Calculated properties

Within r²SCAN, Pb4SSe2Te (P2/m) is found to have a lattice parameter a of 7.621 Å, a lattice parameter b of 4.403 Å and a cell length c of 7.624 Å. Within HSE, stannite CZGS (I4̄2m) is found to have a calculated largest eigenvalue gap in the neighborhood of the Fermi level of 1.646 eV and a calculated energy gap between occupied and unoccupied states of 1.646 eV. Measurements on it find a band gap of 2.25 eV (stannite, 300 K, direct). Within GGA-PBEsol, neutral Cu_Y in Y₃NiCu₂Al₃ (P31m) (cell size N_atoms = 27) is found to have a DOS near E_F (about ±0.4 eV) of 0.691 states/eV per atom. InTaOBr₄ (C2) was studied in r²SCAN+rVV10, where its calculated E_g (direct) equals 1.397 eV. Within HSEsol, a two-dimensional (2D) nanosheet of NbW₂S₄Te₂ (Cm) (1L) is found to have an electron work function of 5.6 eV. Na₃Sr₃La₃O₂F₁₆ (P1) (far configuration) was studied in GGA-PBEsol (remark: doubtful: the reference from which the result counts may be unsound), where its energy of the pair relative to the two isolated defects equals -0.081 eV. Within HSE, a (100)-cut slab of Ti₂Pt₂In (ca. 7 Å thick, in the ordered crystal's own setting, outermost Pt sites occupied by Pd) is found to have a DOS near E_F (about ±0.2 eV) of 0.643 states/eV per atom. Within MACE-MPA-0 (machine-learned potential), neutral N_Al (site 2 of 3) in Al₆N₅P (P31m) (36 atoms per supercell, pure elements as reference) is found to have a formation energy of 8.4 eV.